First-principles data

| crystal | symmetry | system | functional | remark | result |
|---|---|---|---|---|---|
| Ca3Ni4Ga4 | #217 | at the r2SCAN equilibrium geometry | PBEsol + Boltzmann transport with a constant mean free path | the same calculation in r2SCAN missed its lab check | initial slope dρ_H/dB of the ordinary Hall resistivity at 295 K (negative if electron-like) -3.82 ×10⁻¹⁰ m³/C |
| TaOsTe4 | #31 | r2SCAN-optimized geometry with lattice parameters a < b < c | PBEsol + Boltzmann transport with a constant relaxation time | the same calculation in r2SCAN missed its lab check on Hall coefficients for a constant mean free path; without dispersion, so weakly bound layers or chains may lie too far apart; so anisotropic that a polycrystal's value can lie far from the mean | ordinary Hall coefficient for B ∥ a and ωcτ ≪ 1 at 295 K (RH < 0 for electrons) 22.1 ×10⁻¹⁰ m³/C; ordinary Hall coefficient R0 at 295 K in a weak field parallel to b (negative for electron-like carriers) 15.2 ×10⁻¹⁰ m³/C; RH (ordinary, B → 0, B ∥ c, T = 295 K, negative if electron-like) 10.4 ×10⁻¹⁰ m³/C; orientation-averaged normal Hall coefficient at 295 K (low field, negative for n-type conduction) 15.9 ×10⁻¹⁰ m³/C |